Simulation summary

Compound, Symmetry, Case, Theory, Calculated Eg [eV]
MgZn2SeTe2, P3m1, +2.4% uniaxial strain along [0001], DFT-PBEsol, 0.40
ordered Ba0.5Ca0.5N2, C2, -1% biaxial strain in the (001) plane, DFT-HSE06, 0.00